Computed values

* RhNi2Mg3 (space group P4/mmm): MS-B86bl formation energy -0.22 eV atom⁻¹
* MgTeO4 (space group I-4), on the lattice of MgSeO4: HSEsol calculated direct band gap 5.192 eV
* YAuIn (space group P-62m): DFT (PBEsol) N(E) within ~0.2 eV of EF 0.353 states/eV per atom
* VCo3Al2 (space group P4/mmm), +2.4% uniaxial strain along [001]: TASK N(E) within ~0.2 eV of EF 0.529 states/eV per atom, spin polarisation in the vicinity of the Fermi level 78.80 %, max. atomic spin moment ms 1.006 μ_B
* Ca3NbO4 (space group P2/c), on the lattice of Ca3VO4: HSE06 hybrid DFT (remark: doubtful: a missing or small moment may come from starting with too little spin, or none) calculated bandgap energy 0.00 eV
* RbMgBi (space group P4/nmm), -2.25% biaxial strain in the (110) plane, other dimensions held: HSE06 hybrid DFT nearest-neighbor distance averaged over all atoms 3.215 Å, minimum first-shell distance around Rb 3.686 Å, largest Rb–ligand distance in the first coordination shell 3.884 Å
* TaNbMn (space group Ima2): DFT (PBEsol) cell volume per atom 15.5 Å3/atom
* SnGe2Si2 (space group Imm2): r2SCAN meta-GGA a 4.062 Å, cell length b 4.066 Å, c-axis lattice parameter 28.92 Å, density 4.452 g/cm^3, nearest-neighbor distance averaged over all atoms 2.463 Å
* CdAl4P4Te (space group R3m), on the lattice of CdAl4P4Se: HSE12 calculated direct band gap 2.005 eV
* TaNb3AsBi3 (space group Pmm2), -1.2% uniaxial strain along [010]: optPBE-vdW cell volume per atom 22.2 Å3/atom
* Pb5SnS5Te (space group P3m1): rVV10 cell volume per atom 29.2 Å3/atom
* ScAgS2 (space group R-3m): r2SCAN meta-GGA hole effective mass mh* harmonically averaged over directions 0.474 mₑ